Computed values

InGaZnO4 quenched into the amorphous state at 270 K ps⁻¹, Ga atom (bonded to 4 O; 2.84 Å from the defect) at an O vacancy holding two H (charge 0; as two H on metals; the missing O was bonded to 2 In and 1 Ga; nearest metals Ga at 1.8 Å, In at 2.3 Å, Zn at 2.8 Å, In at 2.9 Å and Zn at 3.5 Å) | r2SCAN (remark: such values missed their lab check; a learned potential made the glass; includes a lasting rearrangement of the glass) | ⁷¹Ga QCC (C_Q) 17.1 MHz | asymmetry parameter η of the electric field gradient tensor 0.67
amorphous In-Ga oxide (In:Ga = 3:1), Ga atom (bonded to 4 O; 3.21 Å from the defect) at interstitial H (charge -1; as H on metal; nearest metals Ga at 1.5 Å, Ga at 3.0 Å, In at 3.0 Å, Ga at 3.1 Å and Ga at 3.2 Å) | LAK on r2SCAN geometries (remark: such values missed their lab check; a learned potential made the glass; usually not the lowest form at this charge) | ⁷¹Ga QCC (C_Q) 19.0 MHz
amorphous In-Ga-Zn oxide (In:Ga:Zn = 1:2:1), Ga atom (bonded to 5 O; 2.60 Å from the defect) at interstitial H (charge -1; as a hydroxyl; nearest metals In at 2.6 Å, Ga at 2.6 Å, In at 2.6 Å, Ga at 2.9 Å and Ga at 3.3 Å) | HSE06 on r2SCAN geometries (remark: such values missed their lab check; a learned potential made the glass; metals trap two of the electrons, and in HSE06 such forms are almost never as stable as charge +1; includes a lasting rearrangement of the glass) | ⁷¹Ga QCC (C_Q) -12.4 MHz
Ga-Zn-O in the amorphous phase (Ga:Zn at. ratio 2:1), Ga atom (bonded to 6 O; to 5 O without the defect; 3.81 Å from the defect) at an O vacancy holding one H (charge +1; as H on metal; the missing O was bonded to 2 Ga and 1 Zn; nearest metals Ga at 1.8 Å, Zn at 2.0 Å, Ga at 2.5 Å, Zn at 3.1 Å and Ga at 3.3 Å) | r2SCAN (remark: such values missed their lab check; a learned potential made the glass) | ⁷¹Ga QCC (C_Q) 16.9 MHz | asymmetry parameter η of the electric field gradient tensor 0.34
a-In–Ga–Zn–O with cation ratio In:Ga:Zn = 1:3:2, Ga atom (bonded to 4 O; 3.20 Å from the defect) at an O vacancy holding one H (charge -1; as H on metal; the missing O was bonded to 1 Ga and 3 Zn; nearest metals Ga at 1.6 Å, Zn at 1.6 Å, Ga at 2.0 Å, Ga at 3.2 Å and Ga at 3.3 Å) | r2SCAN (remark: such values missed their lab check; a learned potential made the glass; it may ionize in a larger cell; metals trap two of the electrons, and in HSE06 such forms are almost never as stable as charge +1) | ⁷¹Ga QCC (C_Q) 13.0 MHz | asymmetry parameter η of the electric field gradient tensor 0.30
a-In–Ga–Zn–O with cation ratio In:Ga:Zn = 1:4:1, Ga atom (bonded to 4 O; 3.90 Å from the defect) (the lower in coupling of 2 such) at an O vacancy holding one H (charge -1; as H on metal; the missing O was bonded to 3 Ga; nearest metals Ga at 1.5 Å, Ga at 1.6 Å, Ga at 2.1 Å, Ga at 2.7 Å and Ga at 3.4 Å) | HSE06 on r2SCAN geometries (remark: such values missed their lab check; a learned potential made the glass; metals trap two of the electrons, and in HSE06 such forms are almost never as stable as charge +1) | ⁷¹Ga QCC (C_Q) 17.6 MHz
a-In–Ga–Zn–O with cation ratio In:Ga:Zn = 3:1:1, Ga atom (bonded to 4 O; to 5 O without the defect; 2.96 Å from the defect) at interstitial H (charge +1; as a hydroxyl; nearest metals Ga at 2.4 Å, Zn at 2.7 Å, Zn at 2.8 Å, Zn at 2.9 Å and Ga at 3.0 Å) | HSE06 on r2SCAN geometries (remark: such values missed their lab check; a learned potential made the glass) | ⁷¹Ga QCC (C_Q) 25.9 MHz
a-In–Ga–Zn–O with cation ratio In:Ga:Zn = 3:1:2, Ga atom (bonded to 5 O; 3.80 Å from the defect) at an O vacancy (charge +2; the missing O was bonded to 1 In, 1 Ga and 2 Zn; nearest metals Zn at 2.6 Å, Zn at 2.9 Å, Ga at 3.1 Å, In at 3.1 Å and In at 3.4 Å) | HSE06 on r2SCAN geometries (remark: such values missed their lab check; a learned potential made the glass; includes a lasting rearrangement of the glass; the sign means little, as η is near 1) | ⁷¹Ga QCC (C_Q) -9.8 MHz